Calculations on a F$_{O}$ center (site 4 of 6) in AlNbO$_4$ (P2) (1 of 24 replaced) with DFT-r2SCAN yield a computed maximum gap around the Fermi energy of 2.494 eV and a computed ε(lowest unoccupied) − ε(highest occupied) of 1.153 eV.
With DFT-r2SCAN, we obtain for a (11-20)-oriented CoNiCu$_2$ surface (R3m) (7.4 Å thin film) a computed electronic band gap of 0.00 eV.
Calculations on the (010) surface of Y4CuIn (P21/m) (10.4 Å film) with DFT-PBEsol yield an electron work function of 2.72 eV.
Calculations on Y$_2$GeCl$_2$ (R-3m) with r2SCAN+D3(BJ) yield a V/N of 26.3 Å^3/atom.
Calculations on a Ge$_{Sb}$ center in Sn$_2$Sb$_2$Se$_5$ (P-3m1) (1 of 8 replaced) with r2SCAN+rVV10 yield a ΔE$_{sub}$ of 0.19 eV.
With rev-vdW-DF2, we obtain for a neutral v$_{Li}$ center in Li$_2$HfBr$_6$ (P-31m) (cell size N$_{atoms}$ = 27) an average outward breathing displacement of the defect's nearest neighbours of 0.026 Å and a greatest distance moved by any host atom of 0.039 Å.
Calculations on Ca$_3$InO (Pm-3m) with DFT-PBEsol yield a ΔH$_f$ of -1.47 eV atom⁻¹.
Calculations on Mg substituting for Sn (4-fold site) in La2Pd4Sn3Ge (C222) (1 in 9) with DFT-r2SCAN yield a c-axis lattice parameter of 10.55 Å, an average distance from the impurity site to the 4 nearest atoms of 2.583 Å and a change in average atomic volume of -0.777 %.
Calculations on a W$_{V}$ center in VCuAl (P4/nmm) (1 of 8 replaced) with DFT (LDA) (remark: doubtful: it includes the strain energy of another functional's geometry) yield a ΔE$_{sub}$ of 0.27 eV.
With WC, we obtain for VWTaC$_3$ (P3m1) a density of electronic states g(E) within roughly 0.4 eV on either side of the Fermi level of 0.491 states/eV per atom.
Calculations on Pd$_4$Ag$_2$Hg (Immm) with OFR2 yield a V/N of 15.9 Å^3/atom.
With DFT-PBEsol, we obtain for Ag4TaNb3O12 (Im-3m) an incompressibility of 212 GPa.
With rVV10, we obtain for a P$_{S}$ center (2-fold site) in PdGeS$_2$Se (C2/m) (1 of 12 replaced) a ΔE$_{sub}$ of 1.52 eV.
With DFT-HSE06, we obtain for a Ru$_{Mn}$ center in MnSn$_2$ (I4/mcm) (25% Ru doping) a density of electronic states g(E) within roughly 0.4 eV on either side of the Fermi level of 0.413 states/eV per atom, a spin polarisation of the electronic states near the Fermi level of -8.90 %, a total spin moment m$_s$ of the cell of 11.96 μB and a maximum local spin moment of 4.358 μB.
With DFT-PBEsol, we obtain for a neutral Nb-on-Ti antisite (site 2 of 2) in Ti2HfNb2C5 (R3m) (40-atom cell) a density of electronic states g(E) within roughly 0.4 eV on either side of the Fermi level of 0.286 states/eV per atom.
Calculations on a neutral Nb vacancy (site 1 of 4) in TaNb7As3P5 (C2) (32-atom cell, from the pure elements) with r2SCAN-L (remark: doubtful: it includes the strain energy of another functional's geometry) yield a defect formation enthalpy ΔH$_f$ of 3.88 eV.